Computed values

According to mBEEF, Hf4AuSiC2 (P-6m2, no. 187) has a formation energy from the elements of -0.8 eV per atom.
According to LAK, Mo2P3 (P-6m2, no. 187) has a formation energy from the elements of -0.5 eV per atom.
At the r²SCAN level, ScGaB2N4 (Cmmm, no. 65) shows a formation energy from the elements of 0.3 eV per atom.
According to PBEsol, rocksalt tantalum monoxide has a formation energy from the elements of -1.0 eV per atom.
According to r2SCAN+SOC, Ti2GaP (Cmcm, no. 63) (remark: doubtful: it includes the strain energy of another functional's geometry) has a formation energy from the elements of -0.9 eV per atom.
According to PBEsol, Sc4La3GaO12 (P-1, no. 2) has a formation energy from the elements of -3.2 eV per atom.
At the r²SCAN level, LaScIn4 (P6/mmm, no. 191) shows a formation energy from the elements of -0.5 eV per atom.
Experiment gives KN3 (I4/mcm) a formation enthalpy of -0.33 kcal/mol. At the r2SCAN+D3(BJ)-ATM level, potassium azide (R-3m, no. 166) shows a formation energy from the elements of -0.2 eV per atom.
At the r²SCAN level, Mg2CdZnS4 (P3m1) shows a formation energy from the elements of -1.3 eV per atom.
At the MACE-MPA-0 (machine-learned potential) level, SnGeSi6 (Cm, no. 8) shows a formation energy from the elements of 0.1 eV per atom.
According to r²SCAN, BaMg2ZnGa (I4mm, no. 107) has a formation energy from the elements of -0.3 eV per atom.
According to HSE06, titanium(IV) nitride (Pnma, no. 62) has a formation energy from the elements of -1.5 eV per atom.
According to r2SCAN+SOC, cesium tetrafluoroaluminate (P4/mmm, no. 123) has a formation energy from the elements of -3.6 eV per atom.
According to rev-vdW-DF2, MgLaGe2 (P4/mmm) has a formation energy from the elements of -0.5 eV per atom.
According to r²SCAN, TaRh2Al3 (P4/mmm) has a formation energy from the elements of -0.9 eV per atom.
At the HSE06 level, HfZr2MoN4 (Pmmm) (remark: doubtful: it includes the strain energy of another functional's geometry) shows a formation energy from the elements of -1.5 eV per atom.
According to HSE06, Cd4BeSeTe4 (R3m, no. 160) has a formation energy from the elements of -0.6 eV per atom.
According to LDA, RbTlSe (R3m, no. 160) (remark: doubtful: it includes the strain energy of another functional's geometry) has a formation energy from the elements of -0.7 eV per atom.
At the LDA level, Ba3MoSe6 (C2/m, no. 12) (remark: doubtful: it includes the strain energy of another functional's geometry) shows a formation energy from the elements of -1.2 eV per atom.
According to PET-OMat-S+D3(BJ) (machine-learned potential), ScAgS2 (C2, no. 5) has a formation energy from the elements of -1.3 eV per atom.
According to r²SCAN, Ti2Rh2AsP (P-4m2, no. 115) has a formation energy from the elements of -1.1 eV per atom.
At the r²SCAN level, LaPdAs (I41md, no. 109) shows a formation energy from the elements of -1.4 eV per atom.
According to r²SCAN, Pd2B (Pnnm, no. 58) has a formation energy from the elements of -0.3 eV per atom.
According to r²SCAN, LiAgPb2I6 (R3, no. 146) has a formation energy from the elements of -0.9 eV per atom.